{"formula": "ordered Rb₀.₅K₀.₅Ba₃", "sg": "P-6m2", "xc": "PET-MAD-S 1.6 (machine-learned potential)", "polycrystalline shear wave velocity [km/s]": 1.213, "Debye temperature from elastic wave velocities [K]": 96.82}